DFT results

O vacancy near the interface between amorphous HfO2 and monolayer WS2, HfO2 on top, 3.2 Å deep in the a-HfO2 layer measured from interface 1, bonded to 3 Hf; HISS (remark: one site in one model; shallow levels aren't counted; a lower structure may be missing); thermodynamically stable charge state for a Fermi energy at the VBM of single-layer WS2: 2 e; stable defect charge at E_C − E_F = 0 in 1L WS2: 1 e